DFT results

compound & symmetry & case & method & result & experiment \\
\hline
PbCd2Te3 & P3m1 & on the lattice of HgCd2Te3 & HSE & calculated minimum direct energy gap 1.870 eV & - \\
InGaPSb & Pmm2 & - & GGA-PBE & volume per atom 28.1 A^3/atom & - \\
hexagonal Ni$_4$SnSi & P$\bar{6}$m2 & - & GGA-PBE & density of states N(E) averaged over approximately E$_F$ ± 0.2 eV 0.609 states/eV per atom & - \\
tetragonal calcium titanate & P4mm & - & HSE06+D3(BJ) & calculated minimum direct energy gap 4.483 eV & CaTiO3 (orthorhombic perovskite, Pnma): smallest direct gap = 3.5 eV (Gamma-Gamma, approximate) \\